Task: estimate the DFT-r2SCAN result for Y2HfFe9 in R-3m.
Answer: zz component of the Y electric-field-gradient tensor in its principal axis system -0.49 ×10²¹ V/m², ηQ(Y) 0.00, zz component of the Hf electric-field-gradient tensor in its principal axis system 17.2 ×10²¹ V/m², ηQ(Hf) 0.00, absolute value of eQV_zz/h at the hafnium nucleus 1405 MHz and highest zero-field quadrupole resonance frequency of the Hf nuclei 301 MHz

Task: estimate the r²SCAN+rVV10 result for C16H13BrO4 in P-1.
Answer: zz component of the Br electric-field-gradient tensor in its principal axis system 74.0 ×10²¹ V/m², ηQ(Br) 0.12, absolute value of eQV_zz/h at the bromine nucleus 552 MHz and highest zero-field quadrupole resonance frequency of the Br nuclei 277 MHz

Q: What does r²SCAN+rVV10 give for Ca2Sn2As3 in C2/m?
A: The zz component of the Ca electric-field-gradient tensor in its principal axis system is 2.31 ×10²¹ V/m², the ηQ(Ca) is 0.03, the absolute value of eQV_zz/h at the calcium nucleus is 2.28 MHz, the highest zero-field quadrupole resonance frequency of the Ca nuclei is 0.489 MHz, the zz component of the Sn electric-field-gradient tensor in its principal axis system is -6.55 ×10²¹ V/m² and the ηQ(Sn) is 0.04.

Q: What does r²SCAN+rVV10 give for Ca3Sb2Te2S4 in R-3m?
A: The zz component of the Sb electric-field-gradient tensor in its principal axis system is 0.54 ×10²¹ V/m², the ηQ(Sb) is 0.00, the absolute value of eQV_zz/h at the antimony nucleus is 7.06 MHz, the highest zero-field quadrupole resonance frequency of the Sb nuclei is 2.12 MHz, the zz component of the Te electric-field-gradient tensor in its principal axis system is 0.76 ×10²¹ V/m² and the ηQ(Te) is 0.00.

Q: What does DFT-r2SCAN give for ScRuIn in I4mm?
A: The zz component of the Sc electric-field-gradient tensor in its principal axis system is 1.39 ×10²¹ V/m², the ηQ(Sc) is 0.00, the absolute value of eQV_zz/h at the scandium nucleus is 7.40 MHz, the highest zero-field quadrupole resonance frequency of the Sc nuclei is 1.58 MHz, the zz component of the Ru electric-field-gradient tensor in its principal axis system is -9.48 ×10²¹ V/m² and the ηQ(Ru) is 0.00.

Task: estimate the DFT-r2SCAN result for KAgHfSeS2 in P21/m.
Answer: zz component of the K electric-field-gradient tensor in its principal axis system -0.90 ×10²¹ V/m², ηQ(K) 0.83, absolute value of eQV_zz/h at the potassium nucleus 1.31 MHz, highest zero-field quadrupole resonance frequency of the K nuclei 0.725 MHz, zz component of the Ag electric-field-gradient tensor in its principal axis system -1.20 ×10²¹ V/m² and ηQ(Ag) 0.15

Q: What does DFT-r2SCAN give for YScRuIn in P4mm?
A: The zz component of the Ru electric-field-gradient tensor in its principal axis system is 4.24 ×10²¹ V/m², the ηQ(Ru) is 0.00, the absolute value of eQV_zz/h at the ruthenium nucleus is 47.1 MHz, the highest zero-field quadrupole resonance frequency of the Ru nuclei is 14.1 MHz, the zz component of the In electric-field-gradient tensor in its principal axis system is -4.64 ×10²¹ V/m² and the ηQ(In) is 0.00.

Q: What does r²SCAN+rVV10 give for Rb3Y2AcSe6 in C2/m?
A: The zz component of the Y electric-field-gradient tensor in its principal axis system is 1.18 ×10²¹ V/m², the ηQ(Y) is 0.07, the zz component of the Ac electric-field-gradient tensor in its principal axis system is 14.4 ×10²¹ V/m² and the ηQ(Ac) is 0.03.

Q: What does r²SCAN+U+rVV10 give for K2AgMoBr6 in R-3m?
A: The zz component of the Ag electric-field-gradient tensor in its principal axis system is -0.069 ×10²¹ V/m² and the ηQ(Ag) is 0.71.

Q: What does DFT-r2SCAN give for Pb(HF2)2 in Fddd?
A: The zz component of the F electric-field-gradient tensor in its principal axis system is 10.5 ×10²¹ V/m² and the ηQ(F) is 0.50.

Task: estimate the DFT-r2SCAN result for Ca2Ga2Sn in Cmmm.
Answer: zz component of the Ca electric-field-gradient tensor in its principal axis system -0.78 ×10²¹ V/m², ηQ(Ca) 0.04, absolute value of eQV_zz/h at the calcium nucleus 0.769 MHz, highest zero-field quadrupole resonance frequency of the Ca nuclei 0.165 MHz, zz component of the Ga electric-field-gradient tensor in its principal axis system 5.32 ×10²¹ V/m² and ηQ(Ga) 0.88

Q: What does r²SCAN+rVV10 give for Cs2PoCl6 in Fm-3m?
A: The zz component of the Cs electric-field-gradient tensor in its principal axis system is 0.00 ×10²¹ V/m², the zz component of the Po electric-field-gradient tensor in its principal axis system is 0.00 ×10²¹ V/m², the zz component of the Cl electric-field-gradient tensor in its principal axis system is 13.7 ×10²¹ V/m², the ηQ(Cl) is 0.00, the absolute value of eQV_zz/h at the chlorine nucleus is 27.1 MHz and the highest zero-field quadrupole resonance frequency of the Cl nuclei is 13.5 MHz.